DFT results

| Compound | Space group | Case | Functional | Remark | Theoretical E$_{gap}$ [eV] |
|---|---|---|---|---|---|
| Cr11Si5 | Pm-3m | - | DFT (r2SCAN) | doubtful | 0.00 |
| Mg3 Se2 Sn3 Te4 | C2/m | under uniaxial strain of +3% in the [001] direction | SOGGA11 | - | 0.00 |
| As2 Ge1 Mg2 P2 Si1 | P1 | ordering with P1 symmetry, 50% of pairs unlike | M05-2X | - | 3.85 |
| C2 Mg1 N2 Se2 | P2$_1$/c | - | PBEsol+D3 | - | 3.03 |